{"compound": "monoclinic AlGa2Ti3", "space_group": "C2/c", "method": "r2SCAN", "reflectance (450 nm) [%]": 53, "reflectance (550 nm) [%]": 54, "reflectance (633 nm) [%]": 54, "reflectance (650 nm) [%]": 54}
{"compound": "tetragonal HfOScZr2", "space_group": "P4/mmm", "method": "r2SCAN", "interband ε2 (0.5 eV)": 42, "interband ε2 (0.75 eV)": 40, "interband ε2 (1 eV)": 37, "interband ε2 (1.25 eV)": 28, "interband ε2 (1.5 eV)": 23, "interband ε2 (2 eV)": 23}